| Crystal | Space group | Method | Result |
|---|---|---|---|
| rhombohedral Y3ScAl8 | R3m | r2SCAN | unscreened plasma energy of the conduction electrons 3.62 eV; minimum unscreened plasma energy over polarizations 3.56 eV; energy of the lowest plasmon mode 14.64 eV; solar-weighted absorptance of an optically thick sample 41 %; visible transmittance T_vis at a film thickness of 10 nm 15 %; hyperbolic bandwidth 0.00 eV |
| orthorhombic MgRuSi | Pnma | r2SCAN | E_f -0.52 eV atom⁻¹ |
| monoclinic AgSnBr3 | P21/m | HSE06 | calculated band gap Eg 3.07 eV |
| Zn2Fe3CrO8 | R-3m | r2SCAN+U | average electron effective mass 2.60 m0 |
| orthorhombic Cs2Li2TiSe4 | C222 | r2SCAN+rVV10 | elastic constant C11 40.9 GPa; elastic constant C12 12.3 GPa; elastic constant C13 7.0 GPa; elastic constant C22 31.6 GPa; elastic constant C23 13.1 GPa; elastic constant C33 43.8 GPa |
| tetragonal ScNiB4 | I4/mmm | r2SCAN | interband imaginary permittivity ε″ at 0.5 eV 49; interband imaginary permittivity ε″ at 0.75 eV 39; interband imaginary permittivity ε″ at 1 eV 25; interband imaginary permittivity ε″ at 1.25 eV 23; interband imaginary permittivity ε″ at 1.5 eV 20; interband imaginary permittivity ε″ at 2 eV 19 |
| monoclinic AgCuS4 | P2/c | r2SCAN | real relative permittivity (n² − k²) at 633 nm -0.70; ε2 at 633 nm 4.9 |
| hexagonal SrRh6Sb4 | P-6m2 | r2SCAN | intensity reflection coefficient at 450 nm 46 %; intensity reflection coefficient at 550 nm 54 %; intensity reflection coefficient at 633 nm 51 %; intensity reflection coefficient at 650 nm 50 % |
| tetragonal FeRhGe | P4/nmm | r2SCAN | Ge quadrupolar coupling magnitude 14.1 MHz; frequency of the uppermost Ge NQR line 2.34 MHz |
| orthorhombic TiPtZn | Cmcm | r2SCAN | density of states at the Fermi energy 0.44 per eV per atom |
| BaB2O3(OH)2 | P2/c | r2SCAN | elastic constant C11 203 GPa; elastic constant C12 50.7 GPa; elastic constant C13 58.0 GPa; elastic constant C22 138 GPa; elastic constant C23 66.2 GPa; elastic constant C33 151 GPa |
| double perovskite Ba2LaIrO6 | R-3 | r2SCAN | density of states at the Fermi energy 0.28 per eV per atom |